1. α-Al2O3 (R-3c), C on O's site next to F on O's site, charge 0, spin 1/2, about C1 symmetry, nucleus: Al with 4 O at 1.79 to 1.98 Å and 1 C at 1.93 Å, 1.93 Å from the atom with the most spin: HSE06 (remark: the isotropic part lacks core polarization) isotropic component of the aluminum-27 hyperfine interaction 35.8 MHz, ²⁷Al dipolar hyperfine coupling b (A_∥ = a_iso + 2b) 4.86 MHz
2. monoclinic HfO2 (P21/c), Si on Hf's site next to interstitial Li, charge 0, spin 1/2, about C1 symmetry, nucleus: O with 1 Si at 1.67 Å and 2 Hf at 2.14 to 2.15 Å, 1.67 Å from the atom with the most spin: HSE06 (remark: this charge is never the stable one) isotropic ¹⁷O HFCC -28.2 MHz, anisotropic part b of the ¹⁷O hyperfine interaction (A∥ = a_iso + 2b) -8.77 MHz, ¹⁷O nuclear quadrupole coupling e²Qq/h 2.76 MHz, η_Q 0.66, atomic spin population (Voronoi partitioning) 0.049 electrons, PAW-sphere s spin population of the atom 0.003 electrons
3. amorphous In-Ga-O with In:Ga = 1:1, Ga atom (bonded to 4 O; 3.90 Å from the defect) at an O vacancy (charge +2; the missing O was bonded to 3 In and 1 Ga; nearest metals In at 2.0 Å, In at 2.1 Å, Ga at 2.3 Å, In at 2.5 Å and Ga at 3.3 Å): HSE06 on r²SCAN geometries (remark: such values missed their lab check; a learned potential made the glass) gallium-71 quadrupolar coupling C_Q 23.6 MHz
4. interstitial Cl near the interface of amorphous Al2O3 on amorphous InGa3Zn2O8, 1.3 Å into the amorphous InGa3Zn2O8 from interface 2, bonded to 1 Ga + 1 In + 1 Zn at charge +1, bonded to 1 Ga + 1 Zn at charge -1: r2SCAN (remark: one site in one model; includes a wider rearrangement of the stack; involves a charge at which the stack's own anions bond to each other; the defect moves or rebonds away from this site; not converged with the cell's size; the same calculation in HSE06 missed its lab check) effective U for charge state 0 -0.70 eV
5. orthorhombic TiSi2 (titanium silicide) (No. 70), point defect Os_{i}: r2SCAN partial charge on osmium from Bader analysis -2.76 e, local magnetic moment on Os 0 μB, relaxation volume ΔV_rel 27.4 Å³, minimum Os-Si distance 2.23 angstrom, minimum Os-Ti distance 2.58 angstrom
6. monoclinic (P21/c) Hf0.5Zr0.5O2 where Ta occupies 12.5% of the cation sites and N occupies 6.25% of the anion sites, zero stress, one Hf14Zr14Ta4O60N4 special quasirandom structure (SQS): r2SCAN (remark: not checked against measurements) computed E_g (counting any defect levels) 3.63 eV
7. MoI4* dissociation to MoI3* + I* on H/Mo(110) with 10.7 H atoms/nm², 1.12 nm² of surface per periodic cell: rev-vdW-DF2 (remark: the barrier may be too high, as the path starts above the reactants' lowest state) d(Mo–I) at the transition state for the bond being cleaved 3.44 angstrom, transition-state imaginary-mode wavenumber with immobile slab atoms, sign dropped 45 cm^-1, q_ads(TS), net Bader charge -0.85 e, ΔE_ZPE‡ for the forward reaction 0.00 eV
8. uncovered (111) face of rhodium, band of the antisymmetric Rh-N stretch of N bonded to two C and two Rh (mixed with the skeletal bend at N bonded to two C and two Rh; one mode per cell) at the reacting site before the step NMe2* + H* → HNMe2 (earlier: HNMe2 dissociates at a bond to H), cell covering 1.0 square nanometres: r²SCAN+rVV10 average length of the stretching bonds 2.078 angstrom, bond-parallel Cartesian force constant k_∥ between the two bonded atoms 6.2 eV/Å², relative weight of the specified vibration in the band 39 %
9. gas-phase dissociative electron attachment e⁻ + Sc(iPr)Cl2 → Sc(iPr)Cl + Cl⁻: B2GP-PLYP-D3(BJ)//ωB97X-D3(BJ) (remark: not checked against measurements) thermochemical threshold at 0 K 1.89 eV
10. tetragonal GeO2, point defect Mo_{Ge}, charge 0, spin 1, about D2h symmetry, nucleus: Mo with 6 O at 1.97 to 1.99 Å, part of the defect and with the most spin: PBEsol on HSE06 geometries (remark: transition-metal guests' couplings missed their lab check; the orbital term is left out, and may be large) isotropic hyperfine coupling constant a_iso of ⁹⁵Mo 46.8 MHz, anisotropic ⁹⁵Mo hyperfine constant b (A∥ = a + 2b) -13.3 MHz
11. amorphous In-Ga-O with In:Ga = 1:5, Ga atom (bonded to 4 O at 1.84 to 1.88 Å) (the lower in coupling of 2 such), melt-quench model no. 6, without defects: LAK on r²SCAN geometries (remark: such values missed their lab check; a learned potential made the glass) gallium-71 quadrupolar coupling C_Q 9.4 MHz
12. cubic BAs (No. 216), compressed along the [111] axis, cell otherwise free to relax: RPBE (remark: not checked against measurements) theoretical compressive strength at the first true-stress peak 79.0 GPa, engineering compressive strain at the ideal compressive strength 22 %